Computed values

rutile GeO2, Ru dopant on a Ge site, charge 0, spin 1, about D2h symmetry, nucleus: Ru with 6 O at 1.95 Å, part of the defect and with the most spin | r2SCAN on HSE06 geometries (remark: transition-metal guests' couplings missed their lab check; the orbital term is left out, and may be large) | ¹⁰¹Ru isotropic hyperfine constant: 79.5 MHz | ¹⁰¹Ru anisotropic hyperfine constant b (A∥ = a + 2b): -17.1 MHz
P21/c monoclinic phase of HfO2 with Sr dopants on 6.25% of cation sites and Mo co-dopants on 6.25%, 0 GPa, Hf28Sr2Mo2O64 quasirandom supercell, single configuration | r2SCAN | tr(ε^S)/3 (static, relative): 20.8 | lowest eigenvalue of the clamped static dielectric tensor: 16.6 | intermediate principal static κ at fixed strain: 21.9 | maximum principal value of the clamped static dielectric tensor (constant strain): 24.0
Al(CH3)2BrCl* → Al(CH3)2Cl* + Br* step on Al-terminated D0₂₃-ZrAl3(110) | rev-vdW-DF2 (remark: DFT didn't follow the whole path) | stretched Al-Br bond length in the TS geometry (bond breaking): 2.99 angstrom | absolute value of the transition-state imaginary frequency, frozen slab: 50 cm-1 | net Bader charge of the adsorbate at the transition state: -0.95 e | ZPE correction to the forward barrier: -0.01 eV
VC in No. 225, fluorine trapped by the carbon vacancy, F coordinated by 6 V and 12 C | r2SCAN (remark: not checked against measurements; run without spin, though r2SCAN would give the crystal moments) | binding energy E_b between the vacancy and the F interstitial (zero-point vibrations omitted, positive if binding is favourable): 2.70 eV | interstitial F–vacancy binding energy including zero-point energy (positive = attractive): 2.71 eV